First-principles data

hybrid DFT (HSE06) gives monoclinic MnRh2Ni6 (C2/m) (remark: doubtful: it includes the strain energy of another functional's geometry) an E_form of -0.12 eV per atom.
DFT (LDA) gives rhombohedral Pb4SnSe2Te3 (R3m) (remark: doubtful: it includes the strain energy of another functional's geometry) an E_form of -0.43 eV per atom.
DFT-PBEsol predicts that Cs2Na2HfSe4 (C222) has an E_form of -1.23 eV per atom.
PET-MAD-S 1.6 (machine-learned potential) gives monoclinic HfZrTiN3 (P2/m) an E_form of -1.94 eV per atom.
RPA@r2SCAN predicts that trigonal PbSn2Te3 (P-3m1) has an E_form of -0.33 eV per atom.
DFT-PBEsol gives orthorhombic SnAl2GeP4 (Amm2) (Amm2 order with 100% unlike pairs) an E_form of -0.17 eV per atom.
BLYP gives V2FePt9 (P4/mmm) (remark: doubtful: it includes the strain energy of another functional's geometry) an E_form of -0.30 eV per atom.
DFT-PBEsol predicts that cubic W6SnPb (Pm-3) has an E_form of 0.53 eV per atom.
BEEF-vdW gives monoclinic Sc4AgZn2Al (C2) (remark: doubtful: it includes the strain energy of another functional's geometry) an E_form of -0.35 eV per atom.
DFT (LDA) predicts that monoclinic MoSn2S4Se2 (C2/m) (remark: doubtful: it includes the strain energy of another functional's geometry) has an E_form of -0.46 eV per atom.
DFT-PBEsol gives orthorhombic CaInCuS3 (Cmcm) an E_form of -0.97 eV per atom.
DFT (LDA) gives cubic PuPt (Pm-3m) (remark: doubtful: it includes the strain energy of another functional's geometry) an E_form of -0.67 eV per atom.
rev-vdW-DF2 gives BaAs2Cl8 (C2/m) an E_form of -1.24 eV per atom.
TM gives monoclinic LaZr7Si8 (Cm) (remark: doubtful: it includes the strain energy of another functional's geometry) an E_form of -0.98 eV per atom.
DFT (LDA) predicts that Ba2MgBi2 (Cmc21) (remark: doubtful: it includes the strain energy of another functional's geometry) has an E_form of -0.91 eV per atom.
DFT-PBEsol predicts that tetragonal Cd2GeSe4 (I-42m) has an E_form of -0.42 eV per atom.
DFT (r2SCAN) predicts that tetragonal AuIn4 (I41/a) (remark: doubtful: it includes the strain energy of another functional's geometry) has an E_form of -0.15 eV per atom.
SevenNet-l3i5 (machine-learned potential) gives monoclinic Pd2PtCd2O8 (C2/m) an E_form of -0.63 eV per atom.
DFT-PBEsol gives orthorhombic W2Mo2CrC5 (Amm2) (remark: doubtful: it includes the strain energy of another functional's geometry) an E_form of -0.20 eV per atom.
DFT (r2SCAN) gives CsAgBr2Cl (I4/mmm) an E_form of -1.25 eV per atom.
rSCAN predicts that tetragonal BaAuAgGe2 (I-4m2) (remark: doubtful: it includes the strain energy of another functional's geometry) has an E_form of -0.43 eV per atom.
BLYP gives orthorhombic TiTaRh5Pt (Pmm2) an E_form of -0.67 eV per atom.
DFT-PBEsol gives orthorhombic LuGe3 (Cmcm) an E_form of -0.47 eV per atom.
DFT (LDA) gives trigonal CuGaAs2Se6 (P-31c) (remark: doubtful: it includes the strain energy of another functional's geometry) an E_form of -0.05 eV per atom.